Computed values

Formula, Symmetry, Case, Functional, Remark, Result
WMoCo2Al4, "Pmm2, No. 25", -, WC, not the ground state; doubtful: it includes the strain energy of another functional's geometry, E_form -0.09 eV per atom
PbZrO2Se, "P4mm, No. 99", -1% biaxial strain in the (100) plane, PBE, -, harmonic mean of the directional hole effective masses 0.586 m₀; strain energy 1.828 meV/atom; ⟨σ_∥⟩ (tension positive) -1.424 GPa